* LiAlS2 (lithium aluminum sulfide) in I-42d: WC ΔE_f -1.34 eV per atom
* Hf-Nb-Al compound Hf3NbAl2 in P-3m1: DFT (r2SCAN) ΔE_f -0.33 eV per atom
* InMnMoO6Sc in R3: DFT (PBEsol) ΔE_f -2.07 eV per atom
* Ta4VRe6Si (tantalum vanadium rhenium silicide) in Amm2: DFT (PBEsol) ΔE_f -0.32 eV per atom
* ordered ZrW0.5Mo1.5 in R-3m: PET-OMat-S (machine-learned potential) ΔE_f -0.13 eV per atom
* NbVS5 (niobium vanadium sulfide) in P21/m, 2D form, 1 layer: DFT (LDA) (remark: doubtful: it includes the strain energy of another functional's geometry) ΔE_f -1.06 eV per atom
* Z-phase CrNTa in P4/nmm: MACE-MPA-0 (machine-learned potential) ΔE_f -0.81 eV per atom
* CdPb4S4Te in Immm: DFT (r2SCAN) ΔE_f -0.60 eV per atom
* ordered Ta0.5Nb0.5S2 in I41md: DFT (PBEsol) ΔE_f -0.97 eV per atom
* Mg2AuSn in P4/mmm: DFT (PBEsol) ΔE_f -0.39 eV per atom
* Cu2ZrS3 (copper zirconium sulfide) in C2/m: SevenNet-l3i5 (machine-learned potential) ΔE_f -0.87 eV per atom
* Y4ScSe4 (yttrium scandium selenide) in I4/m: vdW-DF-cx (remark: doubtful: it includes the strain energy of another functional's geometry) ΔE_f -1.62 eV per atom
* Hf-Cu-Ga compound HfCuGa in P-62m: OFR2 (remark: doubtful: it includes the strain energy of another functional's geometry) ΔE_f -0.42 eV per atom
* ordered Cd0.25Hg0.75S0.25Te0.75 in Amm2: DFT (PBEsol) ΔE_f -0.20 eV per atom
* Zr2Ti3Ge4 (zirconium titanium germanide) in P21/c: DFT (LDA) (remark: doubtful: it includes the strain energy of another functional's geometry) ΔE_f -0.90 eV per atom
* Hf3S2Se5TaTe in Pm: rVV10 ΔE_f -1.15 eV per atom
* Ti2Si (titanium silicide) in I4/mcm: DFT (r2SCAN) ΔE_f -0.72 eV per atom
* BaCaSb in P4/nmm: optB86b-vdW (remark: doubtful: it includes the strain energy of another functional's geometry) ΔE_f -0.89 eV per atom
* hexagonal Pd2Ge in P-62m: PET-OMat-S (machine-learned potential) ΔE_f -0.53 eV per atom
* Ti-Pt compound TiPt5 in Cmmm: TM (remark: doubtful: it includes the strain energy of another functional's geometry) ΔE_f -0.61 eV per atom
* V2MoGe6 (vanadium molybdenum germanide) in C222: MACE-MPA-0 (machine-learned potential) ΔE_f -0.15 eV per atom
* Al2As3In4P3 in R3: PBEsol+D3(BJ) (remark: doubtful: it includes the strain energy of another functional's geometry) ΔE_f -0.21 eV per atom
* Ca-Rh compound Ca8Rh in Fm-3m: hybrid DFT (HSE06) (remark: doubtful: it includes the strain energy of another functional's geometry) ΔE_f -0.15 eV per atom
* La3Ni3Ge2 (lanthanum nickel germanide) in Cmcm: DFT (PBEsol) ΔE_f -0.55 eV per atom